First-principles data

With ωB97X-D3(BJ), we obtain for gaseous HfCpF⁻ (doublet, anion of: (cyclopentadienyl)fluorohafnium) a zero-point energy of 2.287 eV.
With ωB97X-D3(BJ), we obtain for gaseous TeOF⁺ (singlet, cation of: fluorooxotellurium) a zero-point energy of 0.126 eV.
Calculations on gaseous LaCl3(PH3)⁺ (doublet, cation of: trichloro(phosphine)lanthanum) with ωB97X-D3(BJ) yield a zero-point energy of 0.851 eV, a lowest harmonic wavenumber of 42 cm-1 and a highest harmonic wavenumber of 2583 cm-1.
Calculations on gaseous Zr(NEt2)4⁺ (doublet, cation of: tetrakis(diethylamido)zirconium) with ωB97X-D3(BJ) yield a zero-point energy of 15.222 eV.
Calculations on gaseous AuMe2 (name: dimethylgold) with ωB97X-D3(BJ) yield a zero-point energy of 1.921 eV.
With ωB97X-D3(BJ), we obtain for gaseous Ga(iPr)⁺ (doublet, cation of: isopropylgallium) a zero-point energy of 2.488 eV.
Calculations on gaseous ZrF2Cl⁺ (singlet, cation of: chlorodifluorozirconium) with ωB97X-D3(BJ) yield a zero-point energy of 0.151 eV.
Calculations on gaseous Ni(CO)2(SMe2)⁺ (doublet, cation of: dicarbonyl(dimethyl sulfide)nickel) with ωB97X-D3(BJ) yield a zero-point energy of 2.540 eV.